Computed values

Crystal & Space group & System & Theory & Remark & Result \\
\hline
PrPt2 & Fd-3m & - & r2SCAN & - & shear modulus 72 GPa; Young's modulus 189 GPa \\
NiW$_{2}$P$_{3}$ & C2/m & - & r2SCAN & - & bulk modulus 216 GPa \\
CsBiHgSe3 & Cmcm & - & r2SCAN+rVV10 & - & net moment 0.00 μB/atom \\
Ag2HgGeTe2S2 & C2 & interstitial Mg & r2SCAN+rVV10, against HSE06's band edges & - & defect's donor level, below the conduction-band bottom 0.05 eV; defect's deepest level, from the nearer band edge 0.05 eV \\
KAgBiCl5 & P-1 & no spin & HSEsol & - & energy of formation -1.21 eV/atom \\
keithconnite (Pd$_{20}$Te$_{7}$) & - & (11$\bar{2}$0)-oriented surface & r2SCAN+rVV10 & perhaps lowered by a distortion & surface energy 1.08 J/m2 \\
Be$_{4}$TaHf & P6/mmm & (0001)-oriented surface & BEEF-vdW, on RPBE's structures & - & adsorption energy of H by BEEF-vdW -1.13 eV \\
ZnCd$_{2}$Se$_{3}$ & Imm2 & - & r2SCAN+rVV10 & - & density 5.55 g/cm³; energy above competing phases 7 meV/atom; cohesive energy 2.82 eV/atom \\